First-principles data

According to r2SCAN, Y2ZrO4Te (P4/mmm) has a formation energy of -3.4 eV per atom. At the r2SCAN+U level, Ba2Co2O5 (#32) shows a formation energy of -2.0 eV per atom. According to PBE, Ti2RhIr (#139) has a formation energy of -0.8 eV per atom. At the r2SCAN level, MgIn2S4 (#156) shows a formation energy of -1.0 eV per atom. According to r2SCAN, YRh2Al3 (#191) has a formation energy of -0.9 eV per atom. According to r2SCAN, Lu2Mg5S8 (#71) has a formation energy of -1.9 eV per atom. According to PBE, Sr3TaAs3O (#160) has a formation energy of -1.3 eV per atom. According to r2SCAN, LaPa2Zn9 (R-3m) has a formation energy of -0.2 eV per atom. According to r2SCAN, ZnSc2S4 (#227) has a formation energy of -1.8 eV per atom. At the r2SCAN+rVV10 level, RbMn2ScTe4 (#67) shows a formation energy of -0.9 eV per atom. At the r2SCAN level, FeO2H (#166) shows a formation energy of -1.4 eV per atom. Experimentally, FeO2H (goethite (α), Pnma) has a formation enthalpy of -559.3 kJ/mol (298 K). At the r2SCAN level, clathrate-I Ba4Cu3Ge20 shows a formation energy of -0.3 eV per atom. According to r2SCAN, Fe8CH (#71) has a formation energy of 0.1 eV per atom. At the r2SCAN level, MgGeP2 (#92) shows a formation energy of -0.3 eV per atom. According to r2SCAN, Eu2SiO4 (#63) has a formation energy of -3.2 eV per atom. According to r2SCAN, Li4PdPt2O8 (#12) has a formation energy of -1.3 eV per atom. At the PBE level, LiBe2BO4 (#7) shows a formation energy of -2.5 eV per atom. According to r2SCAN+rVV10, K2Li4S3 (#139) has a formation energy of -1.5 eV per atom. At the r2SCAN+U level, NiCrF6 (#148) shows a formation energy of -2.5 eV per atom. At the r2SCAN+U level, LiMnPO4 (#14) shows a formation energy of -2.5 eV per atom. At the r2SCAN+rVV10 level, MnGeTe2 (#129) shows a formation energy of -0.3 eV per atom. According to HSE06, LiAuBr4 (P-42c) has a formation energy of -0.7 eV per atom. According to r2SCAN, CaY2H6 (I4/mmm) has a formation energy of -0.7 eV per atom. According to r2SCAN+rVV10, PbPd2O6 (#162) has a formation energy of -0.6 eV per atom.